Simulation summary

| Crystal | Case | Theory | Remark | C_Q(¹⁷O) [MHz] |
|---|---|---|---|---|
| a-InGaZnO<sub>4</sub> cooled at a rate of 3 × 10¹² K/s | O atom (bonded to 1 In and 2 Ga at 1.84 to 2.19 Å), quenched, defect-free, sample ID 2 | LAK on r²SCAN geometries | such values missed their lab check; a learned potential made the glass | 5.00 |